Simulation summary

According to r²SCAN, CdVO₃F (P2₁/m, no. 11) has a mean Bader basin volume (Cd) of 14.2 Å³, a mean Bader basin volume (V) of 6.5 Å³, a mean Bader basin volume (O) of 13.4 Å³ and a mean Bader basin volume (F) of 13.3 Å³. According to r²SCAN, Sr3Pd3Sb (Cmcm) has a mean interband ε2 from 800 to 2500 nm of 23. According to r²SCAN, KSb(PO₄)₂ (R3̄, no. 148) has a quadrupole coupling size (Sb) of 13.4 MHz, a highest NQR line (Sb) of 4.03 MHz, a field gradient Vzz (P) of -5.76 ×10²¹ V/m² and a field gradient's asymmetry (P) of 0.00. At the r²SCAN level, Li₂La₂Si₃ (Cmcm, no. 63) shows an interband ε2 (3 eV) of 16 and an interband ε2 (5 eV) of 8.2. According to r²SCAN, La5Ru2Ga (I4/mcm) has a field gradient Vzz (Ru) of -3.51 ×10²¹ V/m², a field gradient's asymmetry (Ru) of 0.20, a quadrupole coupling size (Ru) of 39.0 MHz, a highest NQR line (Ru) of 11.6 MHz, a field gradient Vzz (Ga) of -3.07 ×10²¹ V/m² and a field gradient's asymmetry (Ga) of 0.00. At the r²SCAN level, CaAsP₂ (P1̄, no. 2) shows an interband ε2 (3 eV) of 11 and an interband ε2 (5 eV) of 12. According to r2SCAN+U shifted to the HSE06 gap, Ba₂CrAmO₆ (Fm3̄m, no. 225) has a direct absorption at 589 nm of 0.00 per μm and an efficiency of an ideal solar cell 0.5 μm thick by direct absorption of 8.6 %. At the r²SCAN level, TiTaPd6 (P4/mmm) shows a mean Bader basin volume (Ti) of 9.9 Å³, a mean Bader basin volume (Ta) of 13.0 Å³ and a mean Bader basin volume (Pd) of 16.3 Å³. According to r²SCAN, Hf2TiAg (P4/mmm) has a colour CIELAB (L*) of 84, a colour CIELAB (a*) of 1, a colour CIELAB (b*) of 7 and a colour CIELAB (C*) of 7. At the r2SCAN+rVV10 shifted to the HSE06 gap level, RbErGeBr6 (P312) (remark: 4f levels left out) shows an onset of direct absorption at 1 per μm of 4.38 eV, a calculated onset above band gap of 0.00 eV, an onset of direct absorption at 10 per μm of 4.48 eV, a direct absorption at 589 nm of 0.00 per μm and an efficiency of an ideal solar cell 0.5 μm thick by direct absorption of 0.0 %. At the HSE06 level, NiPtNbO₆ (P4₂nm, no. 102) shows a sizes of the largest moments within atomic spheres (Ni) of 1.76 μB, a sizes of the largest moments within atomic spheres (Pt) of 0.30 μB and a sizes of the largest moments within atomic spheres (O) of 0.16 μB. According to r²SCAN, Nb₁₄VSn (P4/mmm, no. 123) has an electrons per atom (filled shells, Nb 4d) of 4.3, a band centre from the Fermi level (filled shells, Nb 4d) of -1.75 eV, an electrons per atom (filled shells, V 3d) of 3.7, a band centre from the Fermi level (filled shells, V 3d) of -1.39 eV, an electrons per atom (filled shells, Sn 5s) of 1.2 and a band centre from the Fermi level (filled shells, Sn 5s) of -8.55 eV.